First-principles data

Formula & Case & Functional & Remark & Zr Bader charge [e] & Q$_{Bader}$(ligands, total) [e] & Displacement of the Zr atom away from the surface [Å] & Shortest Zr-surface bond distance, d$_{min}$ [Å] & Remaining surface coordination of the Zr atom, ligands excluded \\
\hline
β-ZrF$_4$ (100) surface & top Zr atom (originally bonded to 6 F) carrying 2 OCH3 (the surface has 2 F fewer), 1.54 nm² surface cell & r2SCAN+rVV10 & a state may be metastable & 2.77 & -1.13 & 0.02 & 2.07 & 4 \\
fluorine-terminated m-ZrO$_2$($\bar{1}$11) with a F surface density of 18.0 nm⁻² & top Zr atom (originally bonded to already come out onto the surface, 6.4 Å from its site, and has 6 F) carrying 2 HCOO (the surface has 2 F fewer), reconstructed surface, 1.33 nm² cell & r2SCAN+rVV10 & includes a rearrangement of the surface; the surface has many rebuilt forms, and lower ones may exist; the surface is metastable, as it has a lower form & 2.82 & -1.29 & -1.30 & 2.15 & 4 \\